Computed values

Crystal  Space group  System  expt.  Method  Remark  Result
Mo3ReS5Te3  Cm  2D sheet, 1L  -  PBEsol  doubtful: it includes the strain energy of another functional's geometry  formation enthalpy -0.53 eV per atom
Bi2Te3  R-3m  2D sheet, number of layers: 2  Bi2Te3 (R-3m): electron affinity = 5.2 eV  LDA  -  EA 4.75 eV
Al2PAs  Pm  neutral Al vacancy (site 2 of 6), supercell size: 24 atoms  -  PBEsol  doubtful: the moment doesn't fit the electron count, so bands are partly filled on this k-mesh  total magnetic moment per cell 0.729 Bohr magnetons; largest on-site spin moment 0.129 Bohr magnetons
CuO (101)  P42/mmc  10.3 Å thick film  -  PBE  -  mean NN distance 1.901 Å; film thickness (nucleus to nucleus) 8.744 Å; closest atom–atom distance 1.845 Å